Mg$_2$SrSb$_2$ (P$\bar{3}$m1), strontium self-interstitial (Sr$_\text{i}$), at the allowed chemical potentials that minimize its formation energy / r²SCAN+rVV10 with HSE06 band edges (remark: further charges may be stable) / defect formation energy at mid-gap 1.22 eV
cesium tellurium iodide (Fm$\bar{3}$m), iodine self-interstitial (I$_\text{i}$), chemical potentials set by the host's decomposition products / r²SCAN+rVV10 with HSE06 band edges / defect formation energy at mid-gap 1.47 eV
MgBa$_2$As$_2$ (Cmc2$_1$), carbon on the arsenic site (C$_\text{As}$), at (0, 0.17, 0.71) on Wyckoff site 4a, growth optimized to form this defect / r²SCAN+rVV10 with HSE06 band edges / defect formation energy at mid-gap 2.36 eV
chalcopyrite BeSiAs2 (I-42d), interstitial H, in the growth that favours it most / r²SCAN with HSE06 band edges / defect formation energy at mid-gap 2.18 eV
Sr2Sc2(B2O5)(BO3)2 (P-1), Li on Sr's site, in the growth that favours it most / r²SCAN with HSE06 band edges (remark: further charges may be stable) / defect formation energy at mid-gap 0.35 eV
Bi$_2$Sr$_2$O$_7$ (Imma), chromium on the bismuth site (Cr$_\text{Bi}$), 4b position, fractional coordinates 0, 0, 0.5, equilibrated with the material's decomposition products / r²SCAN with HSE06 band edges (remark: further charges may be stable) / defect formation energy at mid-gap 1.74 eV
2H-tungsten disulfide, fluorine on the sulfur site (F$_\text{S}$), at the allowed chemical potentials that minimize its formation energy / r²SCAN+rVV10 with HSE06 band edges / defect formation energy at mid-gap 1.84 eV
yavapaiite-type BaGeP$_2$O$_8$, nitrogen on the oxygen site (N$_\text{O}$), 8j site at (0.02, 0.25, 0.32), most favorable growth conditions for the defect / r²SCAN with HSE06 band edges (remark: further charges may be stable) / defect formation energy at mid-gap 2.16 eV
Sn$_2$Zr$_3$Se$_8$ (C2/m), vanadium on the zirconium site, Wyckoff site 4h, x = 0, y = 0.26, z = 0.5, growth conditions giving the lowest defect formation energy / r²SCAN+rVV10 with HSE06 band edges (remark: further charges may be stable) / defect formation energy at mid-gap 0.34 eV
CuBSe$_2$ (Pna2$_1$), magnesium on the copper site (Mg$_\text{Cu}$), at the allowed chemical potentials that minimize its formation energy / r²SCAN with HSE06 band edges / defect formation energy at mid-gap 1.98 eV
HgCd3Se4 (P-43m), interstitial Cd, in the growth that favours it most / r²SCAN+rVV10 with HSE06 band edges (remark: further charges may be stable) / defect formation energy at mid-gap 0.75 eV
Cu$_2$Sr$_4$O$_7$ (P2$_1$/c), oxygen self-interstitial (O$_\text{i}$), chemical potentials set by the host's decomposition products / r²SCAN with HSE06 band edges / defect formation energy at mid-gap 1.52 eV